Calculated properties

| Formula | Space group | Case | Method | Remark | Result |
|---|---|---|---|---|---|
| 4H-SiC | - | C$_{\mathrm{i}}$-C$_{\mathrm{i}}$ pair, most stable geometry for each charge state | HSE06 hybrid DFT | not checked against measurements | formation enthalpy change ΔH$_{f}$ of the defect (q = +1, E$_{F}$ = E$_{VBM}$) at -1.5% hydrostatic volumetric strain 445 meV; formation enthalpy change ΔH$_{f}$ of the defect (q = +1, E$_{F}$ = E$_{VBM}$) at +1.5% hydrostatic volumetric strain -431 meV; formation energy at -2% (001) biaxial strain relative to the unstrained crystal, charge state +1, Fermi level at the valence band maximum 1597 meV; formation energy at +2% (001) biaxial strain relative to the unstrained crystal, charge state +1, Fermi level at the valence band maximum -1342 meV; strain-induced shift in formation energy for the lowest-energy defect orientation, uniaxial stress along [100], -1% strain, q = +1, E$_{F}$ = E$_{VBM}$ 113 meV; strain-induced shift in formation energy for the lowest-energy defect orientation, uniaxial stress along [100], +1% strain, q = +1, E$_{F}$ = E$_{VBM}$ -377 meV |
| β-Ga2O3 | C2/m | Sn on Ga's site next to Zn on Ga's site, in its lowest form at each charge | HSE06 hybrid DFT | the supercell may bias an open shell's anisotropy; not checked against measurements | formation enthalpy change ΔH$_{f}$ of the defect (q = +1, E$_{F}$ = E$_{VBM}$) at -1.5% hydrostatic volumetric strain 166 meV; formation enthalpy change ΔH$_{f}$ of the defect (q = +1, E$_{F}$ = E$_{VBM}$) at +1.5% hydrostatic volumetric strain -165 meV; formation energy at -2% (001) biaxial strain relative to the unstrained crystal, charge state +1, Fermi level at the valence band maximum 293 meV; strain-induced shift in formation energy for charge state q = +1 with E$_{F}$ at the valence band maximum, uniaxial stress along [100], ε = -1% 18 meV; strain-induced shift in formation energy for charge state q = +1 with E$_{F}$ at the valence band maximum, uniaxial stress along [100], ε = +1% -16 meV |
| alpha-Al$_{2}$O$_{3}$ | - | Y$_{\mathrm{Al}}$-Ca$_{\mathrm{Al}}$ pair, most stable geometry for each charge state | HSE06 hybrid DFT | not checked against measurements | formation enthalpy change ΔH$_{f}$ of the defect (q = -1, E$_{F}$ = E$_{VBM}$) at -1.5% hydrostatic volumetric strain 606 meV; formation enthalpy change ΔH$_{f}$ of the defect (q = -1, E$_{F}$ = E$_{VBM}$) at +1.5% hydrostatic volumetric strain -596 meV; formation energy at -2% (001) biaxial strain relative to the unstrained crystal, charge state -1, Fermi level at the valence band maximum 1603 meV; formation energy at +2% (001) biaxial strain relative to the unstrained crystal, charge state -1, Fermi level at the valence band maximum -1747 meV; strain-induced shift in formation energy for the lowest-energy defect orientation, uniaxial stress along [100], -1% strain, q = -1, E$_{F}$ = E$_{VBM}$ 254 meV; strain-induced shift in formation energy for the lowest-energy defect orientation, uniaxial stress along [100], +1% strain, q = -1, E$_{F}$ = E$_{VBM}$ -331 meV |
| ferroelectric orthorhombic HfO$_{2}$ | - | Ti$_{\mathrm{Hf}}$-Sr$_{\mathrm{Hf}}$ pair, most stable geometry for each charge state | HSE06 hybrid DFT | not checked against measurements | formation enthalpy change ΔH$_{f}$ of the defect (q = -2, E$_{F}$ = E$_{VBM}$) at -1.5% hydrostatic volumetric strain 233 meV; formation enthalpy change ΔH$_{f}$ of the defect (q = -2, E$_{F}$ = E$_{VBM}$) at +1.5% hydrostatic volumetric strain -242 meV; formation energy at -2% (001) biaxial strain relative to the unstrained crystal, charge state -2, Fermi level at the valence band maximum 287 meV; formation energy at +2% (001) biaxial strain relative to the unstrained crystal, charge state -2, Fermi level at the valence band maximum -447 meV; strain-induced shift in formation energy for charge state q = -2 with E$_{F}$ at the valence band maximum, uniaxial stress along [100], ε = -1% 32 meV; strain-induced shift in formation energy for charge state q = -2 with E$_{F}$ at the valence band maximum, uniaxial stress along [100], ε = +1% -47 meV |